| Crystal | Space group | Case | Functional | Remark | Defect formation enthalpy ΔHf [eV] |
|---|---|---|---|---|---|
| rhombohedral Ga8 In1 Zn6 | R-3 | neutral V_Ga (next to 6 Ga, 1 In and 3 Zn), 30-atom host supercell, chemical potentials taken from the elemental phases | TM | doubtful: it includes the strain energy of another functional's geometry | 0.50 |